| compound | symmetry | functional | remark | volumetric mass density [g cm⁻³] | mean nearest-neighbour (NN) spacing [Å] | lattice parameter along the a axis [Å] | length of lattice vector c [Å] | average Sr-site bond length (first coordination sphere) [Å] |
|---|---|---|---|---|---|---|---|---|
| Sr3FeRuO8 | R3m | r2SCAN | doubtful | 4.921 | 1.931 | 5.547 | 20.82 | 2.705 |